DFT results

IrLa₄Te₂S (P2/m) was studied in r²SCAN+rVV10, where its density of states at the Fermi level with spin-orbit coupling equals 0.66 per eV per atom.

ZnCu₄Hf (F-43m) was studied in r2SCAN, where its density of states at the Fermi level with spin-orbit coupling equals 0.15 per eV per atom and its cohesive energy E_c including the spin-orbit interaction equals 4.01 eV atom⁻¹.

Within r2SCAN, Sn₂Zn₂La (I4/mmm) is found to have a density of states at the Fermi level with spin-orbit coupling of 0.24 per eV per atom.

Sc2IrAuGa4 (Amm2) was studied in r2SCAN, where its density of states at the Fermi level with spin-orbit coupling equals 0.36 per eV per atom.

Nb4W3Mo2 (P-3m1) was studied in r2SCAN, where its density of states at the Fermi level with spin-orbit coupling equals 0.52 per eV per atom.

PtSrSi₂ (R-3m) was studied in r2SCAN, where its density of states at the Fermi level with spin-orbit coupling equals 0.27 per eV per atom.

AlPt₄Si (P4/mmm) was studied in r2SCAN, where its density of states at the Fermi level with spin-orbit coupling equals 0.14 per eV per atom and its cohesive energy E_c including the spin-orbit interaction equals 5.63 eV atom⁻¹.

Ta₈B₁₁ (Imm2) was studied in r2SCAN, where its density of states at the Fermi level with spin-orbit coupling equals 0.22 per eV per atom and its cohesive energy E_c including the spin-orbit interaction equals 7.55 eV atom⁻¹.